Relaxed structures from a DFT study of CH3CH2OH adsorbed on Rh(111) precovered with 1.9 (MeCp) per nm²

They can include metastable forms and reference structures, such as a clean host or a free molecule. Learned potentials proposed many of the starting structures, and made any amorphous part.

A slab (C20H27ORh100), relaxed in rev-vdW-DF2 with the first 50 atoms held:
148
Lattice="13.4753 0 0 -6.7377 11.67 0 0 0 25" pbc="T T F"
Rh 0 1.556 6
Rh 2.695 1.556 6
Rh 5.39 1.556 6
Rh 8.085 1.556 6
Rh 10.78 1.556 6
Rh -1.347 3.89 6
Rh 1.348 3.89 6
Rh 4.043 3.89 6
Rh 6.738 3.89 6
Rh 9.433 3.89 6
Rh -2.695 6.224 6
Rh 0 6.224 6
Rh 2.695 6.224 6
Rh 5.39 6.224 6
Rh 8.085 6.224 6
Rh -4.043 8.558 6
Rh -1.347 8.558 6
Rh 1.348 8.558 6
Rh 4.043 8.558 6
Rh 6.738 8.558 6
Rh -5.39 10.892 6
Rh -2.695 10.892 6
Rh 0 10.892 6
Rh 2.695 10.892 6
Rh 5.39 10.892 6
Rh 1.348 0.778 8.2
Rh 4.043 0.778 8.2
Rh 6.738 0.778 8.2
Rh 9.433 0.778 8.2
Rh 12.128 0.778 8.2
Rh 0 3.112 8.2
Rh 2.695 3.112 8.2
Rh 5.39 3.112 8.2
Rh 8.085 3.112 8.2
Rh 10.78 3.112 8.2
Rh -1.347 5.446 8.2
Rh 1.348 5.446 8.2
Rh 4.043 5.446 8.2
Rh 6.738 5.446 8.2
Rh 9.433 5.446 8.2
Rh -2.695 7.78 8.2
Rh 0 7.78 8.2
Rh 2.695 7.78 8.2
Rh 5.39 7.78 8.2
Rh 8.085 7.78 8.2
Rh -4.043 10.114 8.2
Rh -1.347 10.114 8.2
Rh 1.348 10.114 8.2
Rh 4.043 10.114 8.2
Rh 6.738 10.114 8.2
Rh 6.732 7.008 10.349
Rh 2.688 0.003 10.358
Rh 5.391 0.02 10.379
Rh 8.089 0.013 10.374
Rh 13.472 0.002 10.372
Rh -1.33 2.323 10.375
Rh 1.336 2.339 10.383
Rh 4.046 2.321 10.379
Rh 6.74 2.332 10.373
Rh 9.428 2.317 10.38
Rh 0.005 4.673 10.358
Rh 2.703 4.675 10.383
Rh 5.393 4.66 10.358
Rh 8.077 4.659 10.361
Rh 10.778 4.662 10.365
Rh -4.037 6.997 10.363
Rh -1.342 6.995 10.376
Rh 1.351 7.001 10.369
Rh 4.026 6.994 10.38
Rh -5.393 9.347 10.359
Rh -2.686 9.34 10.351
Rh 0.017 9.339 10.378
Rh 2.683 9.332 10.374
Rh 5.378 9.348 10.382
Rh 4.054 11.66 10.374
Rh 2.707 1.561 12.512
Rh 10.766 1.563 12.507
Rh -1.347 3.896 12.509
Rh 1.345 3.877 12.516
Rh 4.034 3.899 12.511
Rh 9.453 3.901 12.507
Rh 5.405 6.221 12.51
Rh 8.077 6.234 12.517
Rh 6.737 8.525 12.507
Rh -4.04 8.564 12.51
Rh -1.373 8.583 12.504
Rh 4.054 8.569 12.508
Rh -2.708 10.884 12.511
Rh 0.002 10.878 12.506
Rh 2.695 10.893 12.515
Rh 6.748 3.91 12.595
Rh -2.703 6.237 12.572
Rh -0.011 6.221 12.578
Rh -5.379 10.877 12.583
Rh 0.003 1.573 12.737
Rh 5.37 1.552 12.73
Rh 8.091 1.553 12.719
Rh 2.707 6.212 12.725
Rh 1.349 8.568 12.712
Rh 5.385 10.885 12.717
C 6.771 3.38 14.635
C 0.415 6.495 14.626
C -5.826 11.117 14.626
C 0.763 0.914 14.705
C 7.412 1.096 14.747
C 7.914 2.442 14.706
C 5.56 2.539 14.704
H 10.393 4.998 14.678
C 1.753 5.881 14.702
C 0.637 7.955 14.694
C 2.052 8.21 14.745
C 6.276 10.569 14.696
C 5.927 1.147 14.786
C -0.633 1.264 14.796
C 2.764 6.905 14.786
C 5.341 11.66 14.753
O -2.813 5.897 14.989
H 1.563 1.561 15.075
H 8.889 2.741 15.095
H 4.604 2.924 15.069
H 1.906 4.862 15.066
H -0.444 6.047 15.137
H 8.652 6.48 15.06
H -3.367 8.498 15.119
H -0.126 8.641 15.067
H 6.073 9.563 15.067
H 7.96 0.247 15.164
H 11.302 2.714 15.242
H 6.808 4.332 15.178
H 4.826 7.448 15.188
H 2.501 9.112 15.168
H -5.011 10.618 15.163
H -1.388 10.764 15.184
H 4.336 11.589 15.175
H 4.05 0.285 15.423
H -0.515 3.336 15.409
H 4.456 5.725 15.427
C 5.131 0.115 15.539
C 4.055 6.743 15.542
C -1.151 2.452 15.56
C 9.557 6.499 15.704
C -3.54 7.921 16.047
H 5.377 0.165 16.617
H -1.177 2.22 16.642
H 9.358 5.902 16.612
H 3.885 6.931 16.619
H -4.35 8.405 16.613
H -2.621 7.949 16.652

A slab (C20H27ORh100), relaxed in rev-vdW-DF2 with the first 50 atoms held:
148
Lattice="13.4753 0 0 -6.7377 11.67 0 0 0 25" pbc="T T F"
Rh 0 1.556 6
Rh 2.695 1.556 6
Rh 5.39 1.556 6
Rh 8.085 1.556 6
Rh 10.78 1.556 6
Rh -1.347 3.89 6
Rh 1.348 3.89 6
Rh 4.043 3.89 6
Rh 6.738 3.89 6
Rh 9.433 3.89 6
Rh -2.695 6.224 6
Rh 0 6.224 6
Rh 2.695 6.224 6
Rh 5.39 6.224 6
Rh 8.085 6.224 6
Rh -4.043 8.558 6
Rh -1.347 8.558 6
Rh 1.348 8.558 6
Rh 4.043 8.558 6
Rh 6.738 8.558 6
Rh -5.39 10.892 6
Rh -2.695 10.892 6
Rh 0 10.892 6
Rh 2.695 10.892 6
Rh 5.39 10.892 6
Rh 1.348 0.778 8.2
Rh 4.043 0.778 8.2
Rh 6.738 0.778 8.2
Rh 9.433 0.778 8.2
Rh 12.128 0.778 8.2
Rh 0 3.112 8.2
Rh 2.695 3.112 8.2
Rh 5.39 3.112 8.2
Rh 8.085 3.112 8.2
Rh 10.78 3.112 8.2
Rh -1.347 5.446 8.2
Rh 1.348 5.446 8.2
Rh 4.043 5.446 8.2
Rh 6.738 5.446 8.2
Rh 9.433 5.446 8.2
Rh -2.695 7.78 8.2
Rh 0 7.78 8.2
Rh 2.695 7.78 8.2
Rh 5.39 7.78 8.2
Rh 8.085 7.78 8.2
Rh -4.043 10.114 8.2
Rh -1.347 10.114 8.2
Rh 1.348 10.114 8.2
Rh 4.043 10.114 8.2
Rh 6.738 10.114 8.2
Rh 6.732 7.009 10.349
Rh 0 0.002 10.376
Rh 5.387 0.018 10.379
Rh 8.086 0.007 10.367
Rh -1.327 2.327 10.377
Rh 1.339 2.338 10.382
Rh 4.045 2.325 10.377
Rh 6.735 2.333 10.376
Rh 9.43 2.324 10.363
Rh 0.003 4.681 10.367
Rh 2.7 4.673 10.382
Rh 5.399 4.658 10.365
Rh 8.07 4.659 10.371
Rh 10.776 4.661 10.363
Rh -4.037 6.996 10.36
Rh -1.339 6.99 10.378
Rh 1.351 6.999 10.373
Rh 4.028 6.99 10.381
Rh -2.685 9.338 10.351
Rh 0.01 9.337 10.361
Rh 2.691 9.333 10.366
Rh 5.384 9.343 10.365
Rh -5.39 9.351 10.367
Rh -4.056 11.668 10.365
Rh 4.049 11.666 10.366
Rh 2.705 1.559 12.505
Rh 10.758 1.566 12.506
Rh -1.358 3.893 12.51
Rh 1.344 3.879 12.51
Rh 4.035 3.899 12.505
Rh 9.448 3.901 12.506
Rh 5.408 6.234 12.51
Rh 8.078 6.239 12.518
Rh 6.742 8.529 12.507
Rh -4.036 8.559 12.51
Rh -1.371 8.574 12.502
Rh 4.063 8.574 12.508
Rh -2.7 10.873 12.51
Rh 0.001 10.867 12.504
Rh 2.696 10.895 12.522
Rh 8.09 1.544 12.614
Rh -2.705 6.233 12.564
Rh 1.361 8.576 12.61
Rh 5.371 10.893 12.615
Rh 5.38 1.533 12.731
Rh -0.012 1.572 12.743
Rh 6.748 3.906 12.7
Rh -0.008 6.226 12.676
Rh 2.716 6.229 12.733
Rh -5.385 10.873 12.686
C 7.557 1.833 14.644
C 1.374 7.984 14.641
C 5.889 11.191 14.645
C 0.791 1.23 14.747
C 5.249 2.37 14.742
C 7.408 3.303 14.694
C 6.009 3.635 14.726
H 10.435 4.988 14.679
C 2.024 5.708 14.743
C 0.549 5.76 14.715
C 0.161 7.144 14.674
C 7.229 10.566 14.682
C -5.247 11.599 14.721
C 12.846 0.988 14.761
C 6.182 1.271 14.75
C 2.533 7.056 14.755
O -2.8 5.884 15.022
H -0.806 7.51 15.019
H 7.386 9.544 15.034
H -0.16 10.829 15.041
H 10.834 1.736 15.068
H 8.196 3.953 15.078
H 5.604 4.565 15.127
H -0.078 4.964 15.118
H 8.648 6.407 15.074
H 4.178 8.433 15.062
H -4.239 11.47 15.12
H 8.361 1.353 15.218
H 1.253 2.129 15.164
H 4.238 2.305 15.152
H 2.569 4.856 15.158
H -3.437 8.468 15.169
H 1.399 8.925 15.207
H 5.067 10.738 15.214
H -1.358 2.919 15.421
H 4.585 6.732 15.381
H -1.841 11.308 15.372
C 11.852 1.854 15.483
C 3.786 7.483 15.468
C -0.795 11.636 15.455
C 9.545 6.445 15.729
C -3.603 7.876 16.088
H 6.198 0.073 16.527
H 3.563 7.643 16.54
H 11.814 1.561 16.55
H 9.352 5.837 16.632
H -4.437 8.328 16.647
H -2.697 7.931 16.711

A slab (C20H27ORh100), relaxed in rev-vdW-DF2 with the first 50 atoms held:
148
Lattice="13.4753 0 0 -6.7377 11.67 0 0 0 25" pbc="T T F"
Rh 0 1.556 6
Rh 2.695 1.556 6
Rh 5.39 1.556 6
Rh 8.085 1.556 6
Rh 10.78 1.556 6
Rh -1.347 3.89 6
Rh 1.348 3.89 6
Rh 4.043 3.89 6
Rh 6.738 3.89 6
Rh 9.433 3.89 6
Rh -2.695 6.224 6
Rh 0 6.224 6
Rh 2.695 6.224 6
Rh 5.39 6.224 6
Rh 8.085 6.224 6
Rh -4.043 8.558 6
Rh -1.347 8.558 6
Rh 1.348 8.558 6
Rh 4.043 8.558 6
Rh 6.738 8.558 6
Rh -5.39 10.892 6
Rh -2.695 10.892 6
Rh 0 10.892 6
Rh 2.695 10.892 6
Rh 5.39 10.892 6
Rh 1.348 0.778 8.2
Rh 4.043 0.778 8.2
Rh 6.738 0.778 8.2
Rh 9.433 0.778 8.2
Rh 12.128 0.778 8.2
Rh 0 3.112 8.2
Rh 2.695 3.112 8.2
Rh 5.39 3.112 8.2
Rh 8.085 3.112 8.2
Rh 10.78 3.112 8.2
Rh -1.347 5.446 8.2
Rh 1.348 5.446 8.2
Rh 4.043 5.446 8.2
Rh 6.738 5.446 8.2
Rh 9.433 5.446 8.2
Rh -2.695 7.78 8.2
Rh 0 7.78 8.2
Rh 2.695 7.78 8.2
Rh 5.39 7.78 8.2
Rh 8.085 7.78 8.2
Rh -4.043 10.114 8.2
Rh -1.347 10.114 8.2
Rh 1.348 10.114 8.2
Rh 4.043 10.114 8.2
Rh 6.738 10.114 8.2
Rh 2.686 0 10.356
Rh 5.389 0.02 10.375
Rh 8.09 0.011 10.37
Rh 13.473 0.002 10.371
Rh -1.331 2.326 10.374
Rh 1.337 2.34 10.381
Rh 4.046 2.325 10.378
Rh 6.74 2.331 10.373
Rh 9.428 2.316 10.38
Rh 0.003 4.683 10.373
Rh 2.698 4.683 10.387
Rh 5.393 4.66 10.361
Rh 8.077 4.657 10.362
Rh 10.778 4.66 10.368
Rh -4.037 6.995 10.363
Rh -1.34 6.99 10.382
Rh 1.35 6.999 10.369
Rh 4.031 6.993 10.382
Rh 6.733 7.007 10.352
Rh -5.394 9.343 10.36
Rh -2.687 9.338 10.351
Rh 0.008 9.34 10.362
Rh 2.694 9.334 10.36
Rh 5.379 9.347 10.383
Rh 4.06 11.659 10.378
Rh 2.707 1.565 12.507
Rh 10.772 1.567 12.508
Rh -1.353 3.89 12.519
Rh 1.339 3.878 12.509
Rh 4.034 3.902 12.507
Rh 9.449 3.896 12.509
Rh 5.4 6.218 12.521
Rh 8.074 6.229 12.519
Rh 6.738 8.522 12.513
Rh -4.043 8.559 12.512
Rh -1.378 8.579 12.503
Rh 4.057 8.562 12.518
Rh -2.707 10.879 12.508
Rh -0.002 10.872 12.5
Rh 2.7 10.884 12.508
Rh 6.743 3.904 12.605
Rh -2.71 6.228 12.567
Rh 1.345 8.582 12.576
Rh -5.374 10.879 12.574
Rh 5.365 1.547 12.722
Rh 8.093 1.547 12.708
Rh 0.001 1.563 12.719
Rh -0.008 6.224 12.691
Rh 2.703 6.226 12.745
Rh 5.385 10.876 12.737
C 6.756 3.335 14.639
C 1.305 8.106 14.618
C -5.774 11.138 14.62
C 0.759 0.931 14.691
C 7.417 1.055 14.73
C 7.909 2.407 14.702
C 5.554 2.479 14.705
H 10.506 4.96 14.688
C 0.591 5.848 14.743
C 0.133 7.208 14.672
C 2.491 7.231 14.71
C 6.354 10.538 14.701
C 5.935 1.092 14.772
C -0.65 1.202 14.758
C 2.074 5.855 14.803
C 5.361 11.577 14.799
O -2.817 5.883 15.009
H 8.593 6.234 15.008
H -0.852 7.532 15.013
H 7.966 0.206 15.141
H 1.533 1.609 15.057
H 8.882 2.714 15.092
H 4.6 2.845 15.084
H 3.452 7.588 15.088
H -3.655 8.4 15.13
H 6.195 9.52 15.068
H -1.085 2.108 15.187
H 6.782 4.281 15.193
H 0.004 5.031 15.169
H 1.286 9.064 15.151
H -4.936 10.672 15.151
H -1.34 10.696 15.172
H 10.114 0.576 15.306
H 2.563 3.798 15.255
H 4.07 0.192 15.392
H 3.59 10.477 15.382
C 5.153 0.044 15.519
H 3.905 4.953 15.498
C 2.818 4.816 15.593
C 4.08 11.444 15.574
C 9.467 6.349 15.686
C -3.811 7.802 16.048
H 5.387 0.105 16.599
H 9.302 5.725 16.583
H -4.703 8.189 16.563
H 2.55 4.898 16.663
H -2.939 7.934 16.706
H 4.287 11.52 16.658

A slab (C20H27ORh100), relaxed in rev-vdW-DF2 with the first 50 atoms held:
148
Lattice="13.4753 0 0 -6.7377 11.67 0 0 0 25" pbc="T T F"
Rh 0 1.556 6
Rh 2.695 1.556 6
Rh 5.39 1.556 6
Rh 8.085 1.556 6
Rh 10.78 1.556 6
Rh -1.347 3.89 6
Rh 1.348 3.89 6
Rh 4.043 3.89 6
Rh 6.738 3.89 6
Rh 9.433 3.89 6
Rh -2.695 6.224 6
Rh 0 6.224 6
Rh 2.695 6.224 6
Rh 5.39 6.224 6
Rh 8.085 6.224 6
Rh -4.043 8.558 6
Rh -1.347 8.558 6
Rh 1.348 8.558 6
Rh 4.043 8.558 6
Rh 6.738 8.558 6
Rh -5.39 10.892 6
Rh -2.695 10.892 6
Rh 0 10.892 6
Rh 2.695 10.892 6
Rh 5.39 10.892 6
Rh 1.348 0.778 8.2
Rh 4.043 0.778 8.2
Rh 6.738 0.778 8.2
Rh 9.433 0.778 8.2
Rh 12.128 0.778 8.2
Rh 0 3.112 8.2
Rh 2.695 3.112 8.2
Rh 5.39 3.112 8.2
Rh 8.085 3.112 8.2
Rh 10.78 3.112 8.2
Rh -1.347 5.446 8.2
Rh 1.348 5.446 8.2
Rh 4.043 5.446 8.2
Rh 6.738 5.446 8.2
Rh 9.433 5.446 8.2
Rh -2.695 7.78 8.2
Rh 0 7.78 8.2
Rh 2.695 7.78 8.2
Rh 5.39 7.78 8.2
Rh 8.085 7.78 8.2
Rh -4.043 10.114 8.2
Rh -1.347 10.114 8.2
Rh 1.348 10.114 8.2
Rh 4.043 10.114 8.2
Rh 6.738 10.114 8.2
Rh -0.001 0.005 10.345
Rh -5.389 9.34 10.349
Rh 2.696 0.027 10.375
Rh 5.394 0.019 10.374
Rh 8.086 0.01 10.361
Rh 10.777 0.011 10.374
Rh 1.358 2.338 10.373
Rh 4.044 2.336 10.376
Rh 6.736 2.326 10.395
Rh 9.434 2.331 10.375
Rh 12.114 2.331 10.377
Rh 8.094 4.648 10.383
Rh -0.003 4.674 10.386
Rh 2.699 4.672 10.377
Rh 5.387 4.657 10.369
Rh 10.768 4.655 10.37
Rh -4.038 6.995 10.353
Rh -1.333 6.989 10.368
Rh 1.345 7.003 10.375
Rh 4.03 6.994 10.364
Rh 6.732 6.991 10.355
Rh -2.685 9.343 10.358
Rh 0.017 9.335 10.373
Rh 2.679 9.338 10.386
Rh 5.38 9.33 10.355
Rh 0.001 1.526 12.508
Rh -1.343 3.901 12.507
Rh 1.315 3.87 12.501
Rh 6.743 3.928 12.505
Rh -2.712 6.236 12.516
Rh 5.399 6.239 12.523
Rh 8.086 6.244 12.527
Rh -4.05 8.563 12.52
Rh -1.38 8.567 12.502
Rh 4.074 8.573 12.515
Rh 6.743 8.556 12.527
Rh -5.405 10.873 12.515
Rh -2.7 10.86 12.501
Rh 0.003 10.897 12.509
Rh 2.701 10.875 12.515
Rh 5.409 10.877 12.517
Rh 8.088 1.548 12.591
Rh 4.044 3.907 12.583
Rh 2.704 6.238 12.593
Rh 2.67 1.542 12.729
Rh 5.385 1.546 12.704
Rh 10.805 1.531 12.711
Rh 9.443 3.901 12.729
Rh -0.015 6.222 12.701
Rh 1.341 8.583 12.728
C 8.558 1.81 14.632
C 4.026 3.384 14.623
C 2.216 6.516 14.631
C 4.74 1.124 14.74
C 9.888 1.175 14.691
C 2.84 2.506 14.701
C 5.195 2.486 14.683
C 8.808 3.27 14.715
C 0.856 5.932 14.691
H 9.502 6.35 14.741
C -0.111 6.994 14.739
C 2.026 7.979 14.713
C 3.256 1.129 14.787
C 10.913 2.183 14.778
C 10.227 3.497 14.753
C 0.621 8.285 14.784
H 10.03 0.151 15.047
H 6.155 2.831 15.063
H 1.88 2.856 15.088
H 8.083 3.977 15.125
H 0.667 4.926 15.068
H -1.123 6.891 15.143
H -3.747 8.54 15.068
H 2.807 8.64 15.098
H 5.315 0.301 15.169
H 7.731 1.357 15.191
H -0.493 2.692 15.156
H 4.053 4.326 15.178
H 10.683 4.388 15.189
H 3.035 6.06 15.196
H -0.989 9.666 15.203
H -3.926 10.728 15.22
H 1.421 0.152 15.391
H 12.587 0.97 15.401
H 7.385 7.753 15.45
H 0.646 10.373 15.352
C 2.507 0.065 15.54
C 12.208 1.995 15.519
C 0.047 9.465 15.52
O -3.626 6.543 15.649
C -3.989 7.895 15.945
C 8.018 8.039 16.306
H 2.718 0.158 16.623
H 12.053 2.19 16.597
H 7.781 9.083 16.566
H 0.036 9.252 16.606
H -3.339 8.211 16.778
H 7.765 7.396 17.162
